Calculated properties

At the DFT-HSE06 level, Au2CdGeS3Se in Cm, monoclinic shows a mean distance from the Au site to its 4 nearest neighbours of 2.697 Å.